Computed values

Within DD-PBE0 on HSE06 geometries, the Ag(Si) defect in zinc-blende Si0.5Ge0.5 (an ordered alloy, charge +1, spin 1, about Cs symmetry, nucleus: Si with 4 Ge at 2.40 Å, 10.05 Å from the atom with the most spin, mean of 2 alike) is found to have a site spin magnetisation (Voronoi-cell integration) of 0.017 electrons. oxygen vacancy in amorphous indium–gallium–zinc oxide (In:Ga:Zn atomic ratio 1:4:1) (174-atom supercell, sample 6) was studied in HISS + transition-state theory with r2SCAN prefactors (remark: a learned potential made the glass; not checked against measurements; corrected for the glass's own relaxation), where its log10 D (cm²/s) at 100 °C, EF at the CBM, with trapping in charge state 0 equals -43.4, its log10 D (cm²/s) at 200 °C, EF at the CBM, with trapping in charge state 0 equals -34.6 and its log10 D (cm²/s) at 300 °C, EF at the CBM, with trapping in charge state 0 equals -28.9. An O atom (neighbours Ga at 1.85 Å (which has 4 O), Ga at 1.86 Å (4 O), Ga at 1.92 Å (5 O)) in amorphous Ga2O3 (defect-free, quenched sample 5, 1 eV broadening, energy scale calibrated to ZnO's measured peak) was studied in r2SCAN with a full core hole (remark: not checked against measurements; a learned potential made the glass), where its O K-edge XANES peak height (absolute cross section, peak 1 of 2) equals 1.32 Mb and its O K-edge XAS peak cross-section (peak 2 of 2) equals 1.01 Mb. An O atom (bonded to 2 In, 1 Ga and 1 Zn; 3.57 Å from the defect) at an O vacancy with one H 2.9 Å away (charge -1; as H on metal; the missing O was bonded to 3 In; the metals nearest to the vacant site are In at 1.9 Å, In at 1.9 Å, In at 2.0 Å, Zn at 2.9 Å and Ga at 3.5 Å) in amorphous InGaZnO4 (cooled at 3 K/ps) was studied in LAK on r2SCAN geometries (remark: such values missed their lab check; a learned potential made the glass; metals trap two of the electrons, and in HSE06 such forms are almost never as stable as charge +1; includes a lasting rearrangement of the glass), where its ¹⁷O quadrupole coupling constant (C_Q) equals -2.47 MHz. A neutral N atom on Ge's site in clean Ge(001)-2×1, strained by −3.0% in its plane (1.20 nm² cell) was studied in RPBE//r2SCAN+rVV10 (remark: r2SCAN+rVV10 missed its lab check; includes a rearrangement of the surface; may include the trapping of the dopant's carrier), where its layer-9-to-layer-2 segregation energy, negative values favour segregation equals -1.29 eV and its segregation energy from the ninth to the third atomic layer (under a dimer row), negative if favourable equals -1.03 eV. I/Si(100), coverage 6.8 I nm⁻², adsorbed on the clean p(2×2) buckled-dimer reconstruction (1.18 nm² slab cell) was studied in r2SCAN+rVV10 (remark: this method missed its lab check on level shifts), where its change in vacuum level on surface modification, aligned to the potential in the slab interior equals 0.09 eV. the gas-phase protolysis Ga(NH2)F2 + NH3 → Ga(NH2)2F + HF was studied in collision-limit rate theory on ωB97M-V//ωB97X-D3(BJ) (remark: this method missed its lab check on rates; no saddle was found, and the real rate may be far lower; the pair may be trapped as a complex), where its log10 of an upper bound on the high-pressure-limit rate coefficient in cm³ molecule⁻¹ s⁻¹ at 100 °C equals -14.8, its log10 of an upper bound on the high-pressure-limit rate coefficient in cm³ molecule⁻¹ s⁻¹ at 200 °C equals -13.5, its log10 of an upper bound on the high-pressure-limit rate coefficient in cm³ molecule⁻¹ s⁻¹ at 300 °C equals -12.6 and its log10 of an upper bound on the high-pressure-limit rate coefficient in cm³ molecule⁻¹ s⁻¹ at 400 °C equals -11.9. Within r²SCAN, a Ga atom (bonded to 4 O; 3.82 Å from the defect) at interstitial H (charge -1; as a hydroxyl; nearest metals Ga at 2.4 Å, Zn at 2.5 Å, Zn at 2.6 Å, Zn at 2.6 Å and Ga at 2.7 Å) in a-GaZnO (Ga:Zn = 2:1) (remark: not checked against measurements; a learned potential made the glass; metals trap two of the electrons; includes a lasting rearrangement of the glass; without the cell's charged background, about 0.2 eV higher per unit of positive charge; with the core hole its sign may differ) is found to have an initial-state Ga 1s core-level shift (CLS) from the mean Ga binding energy in the defect-free film of -0.05 eV and an initial-state Ga 1s core-level shift (CLS) from the same atom's binding energy in the pristine structure of 0.05 eV.